Formula; Space group; Case; Theory; Remark; Result
C6H18N8O6S2; P-1; -; HSE06+D3; -; computed smallest direct gap 4.340 eV
cubic HfRuRhIn; P-43m; -; MACE-MPA-0 (machine-learned potential); -; incompressibility 178 GPa
V2SnO6; C2/c; -; MACE-MPA-0 (machine-learned potential); -; "Hill-averaged shear modulus GH 34.59 GPa; VRH Young's modulus 90.85 GPa; VRH Poisson's ratio 0.313; polycrystalline longitudinal sound velocity 5.093 km/s; transverse elastic wave velocity in the polycrystal 2.655 km/s; ΘD (elastic) 387.4 K"
triclinic C10H14O4Pt; P-1; -; DFT (LDA); doubtful; harmonic average of the effective mass of holes over crystal directions 2.146 mₑ
FeNi2Co2Pt4; Cm; -; DFT (r2SCAN); -; magnetization M 1.1 μB/atom
orthorhombic TiNi5; Cmmm; -; PET-OMat-S (machine-learned potential); -; mean atomic volume 11 Å3/atom
davemaoite (CaSiO3); Pm-3m; pressurized to 9 GPa; DFT (LDA); -; harmonic average of the effective mass of holes over crystal directions 0.843 mₑ
monoclinic V8CrFe3; C2/m; -; DFT (PBEsol); -; mean atomic volume 12 Å3/atom
tetragonal Rb2SnCl4I2; I4/mmm; -; evGW0@r2SCAN; -; computed band-gap energy 3.9 eV
tetragonal Rh3Ni5; I-4m2; -; hybrid DFT (HSE06); -; "DOS within ~0.2 eV of EF 0.356 states/eV per atom; spin polarization around the Fermi energy -61.24 %; highest spin magnetic moment among all atomic sites 1.132 μB"
rhombohedral BaCoCu2; R-3m; -; DFT (PBEsol); -; lowest optical phonon frequency at Γ (imaginary shown as negative) 49.89 cm-1
orthorhombic Ba3Ti2O7; Imm2; -; DFT (r2SCAN); -; enthalpy of formation -3.4 eV atom⁻¹